First-principles data

According to B3LYP-D4/C-PCM, the first transition state in the aqueous cleavage of the Si-Si bond of SiH2(OH)-SiH3 (a cluster model of silicon) by HF (3 further explicit waters, etchant at 1 mol/L, associative path; at this point: Si-F forms and 2 H transfers) has a Si-Si bond distance (bond to the leaving group) of 2.356 Å, an abs(ν_imag) of 572 cm⁻¹, a forming Si–F bond distance of 1.968 Å and an entering group–reaction centre–leaving group angle of 83 °.